DFT results

Task: estimate the HSE06 ΔSCF result for an N atom (bonded to 3 Si at 1.69 to 1.78 Å; 4.3 Å from the defect's centre; 1.7 Å into the amorphous Si2N2O from the interface) at an N vacancy (charge +1; 0.7 Å into the amorphous Si2N2O from the interface) in a stack of Si2N2O on Si(001) (remark: atoms' shifts narrowly missed their lab check; one small model of the interface; atoms move off their sites; not converged with the cell's size).
Answer: N 1s chemical shift from the average binding energy in the bulk-like region of the amorphous Si2N2O in the absence of the defect -0.20 eV